When near-interface V_O, monoclinic HfO2(001) on amorphous SiO2 (1.9 Å deep in the a-SiO2 layer measured from interface 2, bonded to 2 Si) is calculated with HSE06 (remark: one site in one model; a nearby site is lower; a lower state of another sort isn't counted; this method missed its lab check), the thermodynamic transition level ε(+2/0) referenced to the valence band maximum of monoclinic HfO2 is 2.51 eV, the (+2/0) charge-state transition energy measured downward from the bottom of the monoclinic HfO2 conduction band is 3.17 eV, the thermodynamic transition level ε(+2/0) relative to the valence band maximum of amorphous SiO2 is 3.12 eV and the conduction band minimum of amorphous SiO2 minus the (+2/0) charge transition level is 4.35 eV.